Simulation summary

* cubic Pd6BBi2 (Fm-3m), (111) slab, film thickness 14.5 Å: DFT-r2SCAN (remark: doubtful) mean density of states in a window of roughly ±0.2 eV centred on EF 0.503 states/eV per atom
* Sr6SiSn2 (P31m), neutral Sn vacancy, 27-atom cell, from the pure elements: DFT-PBEsol (remark: doubtful) formation energy E_f 2.50 eV
* monoclinic Hf4Zr2CO2 (C2/m): vdW-DF2 volume per atom 16.8 A^3/atom
* monoclinic Cs2SrZn2S4 (C2/m): PET-OMat-S (machine-learned potential) incompressibility 24 GPa
* rhombohedral Pt3Te8 (R-3), (0001) slab, film thickness 7.2 Å: DFT-r2SCAN mean density of states in a window of roughly ±0.2 eV centred on EF 0.393 states/eV per atom
* hexagonal ordered YAs0.5Sb0.5 (P63/mmc), (11-20) slab, film thickness 8.3 Å: DFT-HSE06 ionisation energy 4.15 eV
* monoclinic Cu2GeTe3 (Cm), Pb on the Ge site (PbGe), sublattice concentration 1/5: DFT-HSE06 mean density of states in a window of roughly ±0.4 eV centred on EF 0.132 states/eV per atom
* monoclinic BaV2O6 (C2/m): HISS theoretical band gap 5.19 eV
* monoclinic Sc3SiTe2 (C2/m), I on the Te site (ITe) (site 2 of 3), sublattice concentration 1/12: DFT-r2SCAN a-axis length 7.019 Å, b 12.19 Å, lattice constant c 7.145 Å, average distance from the dopant site to its 6 nearest neighbors 3.111 Å, volume change per atom 0.517 %
* tetragonal Cs2HfBr5I (I4mm): vdW-DF-cx directionally averaged hole effective mass (harmonic mean) 0.840 m0
* tetragonal Y2CuCo3Ge4 (P-4m2), neutral Cu on the Co site (CuCo) (4-fold site), supercell size: 30 atoms, reference: pure elements: DFT-r2SCAN (remark: doubtful) formation energy E_f -0.24 eV
* hexagonal TiNbGe (P-62m), (10-10) slab, film thickness 17.8 Å: BEEF-vdW WF 4.32 eV
* Sr2CaWN4 (Pmn21), Ta substituting for W, 1 in 4: DFT-r2SCAN a-axis length 7.692 Å, b 6.861 Å, lattice constant c 5.666 Å, average distance from the dopant site to its 4 nearest neighbors 1.954 Å, volume change per atom 0.800 %
* Pd7Ag2 (P-31m), (10-11) surface, 10.6 Å film: DFT-PBEsol WF 4.95 eV
* PtB, slab cut parallel to the (11-20) plane, ≈9 Å thick, Pt → Ag substitution at the outermost Pt sites: DFT-HSE06 mean density of states in a window of roughly ±0.2 eV centred on EF 0.132 states/eV per atom
* tetragonal CsMg4As3 (P4/mmm), neutral missing As atom (VAs) (8-fold site), cell size N_atoms = 32: DFT-PBEsol (remark: doubtful: the moment doesn't fit the electron count, so bands are partly filled on this k-mesh) total spin moment ms of the cell 0.853 μ_B, maximum local spin moment 0.019 μ_B
* monoclinic Cd4Zn4SSe7 (Pm), Tl on the Cd site (TlCd) (site 4 of 4), sublattice concentration 1/8: DFT-HSE06 (remark: doubtful: it includes the strain energy of another functional's geometry) ΔE_sub 1.73 eV
* rhombohedral Mg2Cd4ZnSe7 (R3m), neutral missing Mg atom (VMg) (site 1 of 2), supercell size: 42 atoms, reference: pure elements: PET-OMat-S (machine-learned potential) formation energy E_f 4.51 eV
* monoclinic K2CdSbH (P21/m), (100) slab, film thickness 14.1 Å: DFT (LDA) ionisation energy 1.85 eV
* tetragonal Ba5Zn4Ga (P4/mmm): DFT-PBEsol mean density of states in a window of roughly ±0.2 eV centred on EF 0.705 states/eV per atom, arithmetic mean of the Voigt and Reuss shear moduli 17.73 GPa, polycrystalline Young's modulus (Hill) 43.15 GPa, elastic stiffness constant C11 42.46 GPa, elastic stiffness constant C12 17.44 GPa, elastic stiffness constant C13 16.11 GPa
* orthorhombic SrN6 (Fddd), neutral O interstitial defect (O_{i}), 56-site supercell, μ_N at the N-rich limit: SevenNet-0+D3(BJ) (machine-learned potential) formation energy E_f 0.27 eV
* hexagonal Ca5ZnPb3 (P63/mcm), (11-20) slab, film thickness 9.4 Å: HSE03 theoretical band gap 0.00 eV
* orthorhombic Nb12Al3Sn (Pmmm): r2SCAN+SOC mean density of states in a window of roughly ±0.4 eV centred on EF 1.109 states/eV per atom
* monoclinic La2Ir2Ni (C2/m): DFT-r2SCAN a-axis length 7.104 Å, b 8.657 Å, lattice constant c 4.278 Å
* orthorhombic Ga2BN2As (Imm2): DFT-HSE06 Debye temperature derived from elastic moduli 623.3 K
* monoclinic CsCaMnCl6 (C2), (100) slab, film thickness 13.8 Å: DFT (LDA) ionisation energy 6.50 eV
* LaSc3O6 (R3), neutral Cu interstitial, 40-atom cell: DFT-PBEsol theoretical width of the largest electronic gap close to EF 2.619 eV, theoretical highest occupied to lowest unoccupied eigenvalue gap 0.148 eV
* trigonal SrPt2CuSi2 (P-3m1), As on the Si site (AsSi), sublattice concentration 1/8: DFT-HSE06 mean density of states in a window of roughly ±0.4 eV centred on EF 0.275 states/eV per atom
* Ba5Ga2Sb (Fmmm), neutral Ga vacancy (site 2 of 2), 32-atom cell: DFT-HSE06 mean density of states in a window of roughly ±0.4 eV centred on EF 0.700 states/eV per atom
* RbPO3 (P21/c), K substituting for Rb, 1 in 8: DFT-HSE06 ΔE_sub 0.01 eV
* Ba3HfTi2O9 (P-3m1), neutral Ba vacancy (site 2 of 2), 30-atom cell: DFT-PBEsol total spin moment ms of the cell 1.957 μ_B, maximum local spin moment 0.173 μ_B
* Hg3ZnS2Se2 (Pmm2), neutral Zn vacancy, 32-atom cell, from the pure elements: DFT-PBEsol formation energy E_f 2.79 eV